Simulation summary

monoclinic Ag2BiSbO4 (No. 5), constrained to the K2BiSbO4 lattice by r2SCAN+D3(BJ) → ⟨ε_∞⟩ 5.070, zero-frequency electronic refractive index (directional average) 2.252